Simulation summary

* HfPd3 (0001) in R-3m, 4.6-Å-thick slab: r2SCAN mean nearest-neighbor separation 2.643 Å, slab thickness between the outermost nuclei 2.344 Å, shortest interatomic distance d_min 2.643 Å
* ordered LaSi0.5Ge0.5 in P21/m: r2SCAN avg. distance from Si to its 2 NNs 2.611 Å
* FeCoPt4Ni4 (110) in P4mm, 5.6-Å-thick slab: r2SCAN mean nearest-neighbor separation 2.524 Å, slab thickness between the outermost nuclei 3.968 Å, shortest interatomic distance d_min 2.324 Å
* Zr3Co4Ge4 in C2/m, Fe substituting for Co, 1 in 12: MACE-MPA-0 (machine-learned potential) ΔE_sub 0.32 eV